Calculated properties

rev-vdW-DF2 gives H adatom on the Ir(211) surface with an initial O areal density of 9.1 nm⁻² (supercell area of 1.09 nm²) (remark: the layer rearranges into a lower form than its reference; the search may have missed a lower arrangement of the layer) a shortest bond from adsorbate H to surface Ir of 1.75 Å.